Computed values

Calculations on Hf2TiWC4 (space group C2/m) with SevenNet-0 (machine-learned potential) yield a bulk modulus of 257 GPa. With DFT (r2SCAN), we obtain for Ti7C2N5 (space group C2/m) (at 12 GPa) a lattice constant a of 9.871 Å, a lattice constant b of 2.978 Å, a lattice constant c of 8.936 Å, a density of 5.454 g/cm³, a mean distance to the nearest neighbour of 2.091 Å and a shortest distance from N to its first shell of neighbours of 2.086 Å. Calculations on Rh3Cu2 (space group R-3m) with hybrid DFT (HSE06) yield a bulk modulus of 210 GPa. With DFT-LDA, we obtain for ZrSiC2 (space group P63mc) a volume of 13 Å³/atom. With DFT (r2SCAN), we obtain for Sc5SeP4 (space group R-3m) a bulk modulus of 99 GPa. Calculations on MgCdHg2Te4 (space group R3m) with DFT (r2SCAN) yield a lattice constant a of 4.634 Å, a lattice constant c of 45.19 Å, a density of 6.213 g/cm³ and a mean distance to the nearest neighbour of 2.826 Å. With DFT (r2SCAN), we obtain for MgCd3Se3Te (space group P3m1) a hole mass (harmonic mean over directions) of 0.328 m_e, a shear modulus (Hill average) of 15.06 GPa, a Young's modulus (Hill average) of 40.88 GPa, an elastic constant C11 of 68.89 GPa and an elastic constant C12 of 39.79 GPa. Calculations on GaAl2P3 (space group Cc) with r2SCAN+D3(BJ) (remark: doubtful) yield an electron effective mass of 0.33 m_e. Calculations on LaZrAs2 (space group R-3m) with SCAN yield a density of states within about 0.2 eV of the Fermi level of 0.429 states/eV per atom and a mean Fermi velocity of 5.685 10⁵ m/s. With DFT (r2SCAN), we obtain for SrAuS2 (space group R-3m) (remark: doubtful: the cell's symmetry or starting geometry may have kept it from a lower structure) a volume of 33 Å³/atom. With DFT (r2SCAN), we obtain for Ru3Ge (space group Pm-3m) a density of 11.02 g/cm³, a mean distance to the nearest neighbour of 2.715 Å, a lattice constant a of 3.840 Å and a mean distance from the Ru site to its 12 nearest neighbours of 2.715 Å. Calculations on Fe4IrPdSi2 (space group P-4m2) with PET-OMat-S (machine-learned potential) yield a volume of 13 Å³/atom. Calculations on Fe3Ni (space group Pm-3n) with DFT (r2SCAN) yield a volume of 12 Å³/atom. With LAK, we obtain for TiPt2Si6 (space group P-3m1) (remark: doubtful: it includes the strain energy of another functional's geometry) a formation energy of -0.2 eV/atom. With hybrid DFT (HSE06), we obtain for Hf3VCo4 (space group P4/mmm) a magnetic moment of 0.6 μB/atom. With PET-OMat-S (machine-learned potential), we obtain for Sc5SnTe4 (space group I4/m) a lowest optical phonon at the zone centre (negative if imaginary) of 42.37 cm⁻¹. With DFT (PBEsol), we obtain for Bi2AlS4I (space group C2/m) (-2% biaxial strain in the (001) plane) an onset of strong absorption (10 per μm) of 2.261 eV, a reflectance at 589 nm of 38.13 %, a refractive index at 589 nm of 4.209, an extinction coefficient at 589 nm of 0.277, a refractive index at 193 nm of 1.625 and an extinction coefficient at 193 nm of 1.456. With DFT (r2SCAN), we obtain for AgHg2InSe4 (space group Ama2) a formation energy of -0.4 eV/atom. Calculations on Mn2Zr2CSn2 (space group I4/mmm) with DFT-LDA yield a magnetic moment of 0.3 μB/atom. Calculations on In4Al3NP6 (space group R3m) with hybrid DFT (HSE06) yield a computed band gap of 0.3 eV. Calculations on TaNbWMo (space group F-43m) (+2.25% uniaxial strain along [001]) with HISS yield a computed band gap of 0.0 eV. With DFT (r2SCAN), we obtain for La2MoO2 (space group I4/mmm) a density of 6.045 g/cm³, a mean distance to the nearest neighbour of 2.597 Å, a lattice constant a of 3.860 Å, a lattice constant c of 14.96 Å and a mean distance from the Mo site to its 20 nearest neighbours of 3.917 Å. With DFT (PBEsol), we obtain for Ta2Si5C4Ge3 (space group R3m) (at 1 GPa) a density of states within about 0.4 eV of the Fermi level of 0.393 states/eV per atom. With DFT (r2SCAN), we obtain for KSrSb (space group P63/mmc) a lowest optical phonon at the zone centre (negative if imaginary) of 71.62 cm⁻¹.